Pt2S6Si [R-3, rhombohedral] by r²SCAN+rVV10 => bulk modulus 48 GPa
nickel indium germanide (Ni3InGe2) [P6/mmm, hexagonal], spin-orbit: if heavy by DFT-r2SCAN => phonon-limited resistivity at 300 K along the best direction 6.46 μΩ cm, ratio of the highest to the lowest resistivity by direction 3.99, phonon-limited resistivity at 77 K by Ziman's formula in r2SCAN, with any correction for spin-orbit coupling 2.22 μΩ cm, rise of the phonon-limited resistivity with temperature at 300 K in r2SCAN, with any correction for spin-orbit coupling 0.357 % per K, Drude lifetime of the electrons at 300 K in r2SCAN, with any correction for spin-orbit coupling 16.7 fs, plasma energy in r2SCAN, with any correction for spin-orbit coupling 4.76 eV
Cs(OF2)(PF6) [P-1] by DFT-HSE06 => calculated least direct gap 6.45 eV
Mg-Pb compound Mg3Pb2 [R-3c, rhombohedral] by DFT-r2SCAN => volume 26.6 Å³ per atom
K3Fe2Sc(SeO3)6 [P-31m] by DFT-r2SCAN => bulk modulus 46 GPa
magnesium zinc arsenide (MgZn2As2) [P-3m1, trigonal] by DFT-HSE06 => calculated band gap 0.70 eV
thorium tin nitride (ThSn3N) [P4/nmm, tetragonal] by r²SCAN+rVV10 => energy of formation -0.76 eV per atom
gamma-TeO2 [P212121], (010) surface by DFT-r2SCAN => surface energy 0.39 J/m²
InSbSe3 [C2/m, monoclinic], temperature: 600, bands: hse06, carriers: electrons, doping: 19 by r²SCAN's bands fitted to HSE06's (with spin-orbit coupling) => band gap of the bands used, in HSE06 with spin-orbit coupling 1.19 eV
Bi4F9Mg2NaO4 [C2/c, monoclinic] by DFT-HSE06 => calculated band gap 4.49 eV
platinum telluride (Pt8Te) [I4/mmm, tetragonal], (1 0 1)-oriented surface by r²SCAN+rVV10 => work function 5.02 eV
calcium scandium oxide (Ca3Sc4O8) [Cmcm, orthorhombic] by DFT-r2SCAN => bulk modulus 149 GPa
HfTa2Sb [Cmcm] by DFT-PBEsol => volume 19.5 Å³ per atom
AgCu2O12Sr2V3 [I4_1/a, tetragonal], temperature: 400 by Boltzmann equation in r²SCAN+U (remark: without scattering by spins) => mean lattice thermal conductivity at 400 K by the Boltzmann equation in r2SCAN+U 1.05 W/(m K), lattice thermal conductivity in its worst direction at 400 K by the Boltzmann equation in r2SCAN+U 0.91 W/(m K), ratio of the best direction's lattice thermal conductivity to the worst's at 400 K by the Boltzmann equation in r2SCAN+U 1.23
beryllium rhodium oxide (BeRh2O4) [Fd-3m, cubic] by DFT-r2SCAN => volume 9.6 Å³ per atom
BeHMgN [R-3m, rhombohedral] by rev-vdW-DF2 => bulk modulus 57 GPa
strontium hafnium vanadium oxide (SrHfV2O8) [P-1, triclinic], temperature: 300 by Boltzmann equation in r²SCAN+U => mean lattice thermal conductivity in r2SCAN+U at 300 K 2.57 W/(m K), lattice thermal conductivity in its worst direction at 300 K by the Boltzmann equation in r2SCAN+U 1.76 W/(m K), ratio of the best direction's lattice thermal conductivity to the worst's at 300 K by the Boltzmann equation in r2SCAN+U 1.78, mean width of the phonons, as a share of their frequency, in r2SCAN+U at 300 K 2.5 %, share of the lattice thermal conductivity that is tunnelling between modes at 300 K by the Boltzmann equation in r2SCAN+U 23.22 %
NaCl-type PSc by DFT-r2SCAN => shear modulus 70 GPa, Young's modulus 171 GPa
O2Si [Fddd, orthorhombic] by DFT-r2SCAN => shear modulus 59 GPa, Young's modulus 149 GPa [experiment: O2Si (amorphous, fused quartz): shear modulus 31 GPa (293 K); O2Si (amorphous, vitreous silica): Young's modulus 75 GPa]
ScZrN2 [P4/mmm] by DFT-r2SCAN => density 5.82 g/cm³, energy above competing phases 22 meV/atom, cohesive energy 6.90 eV/atom, states at Fermi level 0.21 per eV per atom
YBi3O6 [Ia-3] by DFT-HSE06 => net moment 0.00 μB per atom
B2Cu2SSe3 [C2, monoclinic] by DFT-r2SCAN => shear modulus 57 GPa, Young's modulus 144 GPa
CaSnTe2 [P4/nmm], (112) surface by r²SCAN+rVV10 => surface energy 0.43 J/m²
FeB-type BHf, (0 0 1)-oriented surface by DFT-r2SCAN => surface energy 2.60 J/m²